Simulation summary

crystal & case & theory & result \\
\hline
gaseous CuF⁻ & doublet, anion of: copper monofluoride & ωB97X-D3(BJ) & Cu-F distance 1.873 Å \\
gaseous CuF2 & - & PBE0-D3(BJ) & Cu-F distance (centre to ligand) 1.717 Å; intrinsic atomic orbital charge on the central Cu 1.48 e; Bader charge on the central Cu 1.39 e \\
gaseous CuFCl & name: chlorofluorocopper & ωB97X-D3(BJ) & Cu-F distance 1.731 Å; Cu-Cl distance 2.086 Å; Cl-Cu-F angle 180 degrees \\